Simulation summary

formula	symmetry	case	method	remark	result
ordered Sb2Se0.5Te2.5	Imm2	(100)-oriented surface, 6.5 Å film	DFT-PBEsol	-	electronic density of states near the Fermi level (within about 0.2 eV) 0.388 states/eV per atom
Cu4AgPt2	R3m	-	DFT-PBEsol	-	electronic density of states near the Fermi level (within about 0.2 eV) 0.357 states/eV per atom; G_Hill 71.67 GPa; Young's modulus E in the Hill approximation 191.2 GPa; C11 336.3 GPa; C12 140.4 GPa; C13 119.5 GPa
AlAg	C2/m	(100)-oriented surface, 12.2 Å film	r2SCAN-L	-	electronic density of states near the Fermi level (within about 0.2 eV) 0.382 states/eV per atom
tungsten(IV) oxide	Fm-3m	(110)-oriented surface, 13.8 Å film	HSE12s	-	electronic density of states near the Fermi level (within about 0.2 eV) 0.463 states/eV per atom
epsilon-trinickel nitride	-	(11-20)-oriented surface, 6.8 Å film	DFT-HSE06	-	electronic density of states near the Fermi level (within about 0.2 eV) 0.347 states/eV per atom
RhPt2Ga2	P-3m1	(10-10) surface, 10.7 Å film	r2SCAN+SOC	-	electronic density of states near the Fermi level (within about 0.2 eV) 0.293 states/eV per atom
Al2WTi3C2	P3m1	(11-20)-oriented surface, 6.0 Å film	r2SCAN+SOC	-	electronic density of states near the Fermi level (within about 0.2 eV) 0.552 states/eV per atom
GaPdBa	-	(110)-oriented film, about 10 Å thick (on the ordered crystal's own axes), with La for the outermost Ba	WC	-	electronic density of states near the Fermi level (within about 0.2 eV) 0.660 states/eV per atom
NaPoSe2	I41/amd	(101)-oriented surface, 10.7 Å film	AM05	-	electronic density of states near the Fermi level (within about 0.2 eV) 0.175 states/eV per atom
Ag3MnSe4	I-42m	(100)-oriented surface, 14.6 Å film	AM05	-	electronic density of states near the Fermi level (within about 0.2 eV) 0.451 states/eV per atom; spin polarization near the Fermi level 51.91 %; largest on-site spin moment 3.179 μ_B
CuNiScMg	F-43m	(110)-oriented surface, 4.4 Å film	HSEsol	-	electronic density of states near the Fermi level (within about 0.2 eV) 0.632 states/eV per atom
SnAg2	-	(100)-oriented film, about 7 Å thick, with In for the outermost Sn	DFT (LDA)	doubtful	electronic density of states near the Fermi level (within about 0.2 eV) 0.425 states/eV per atom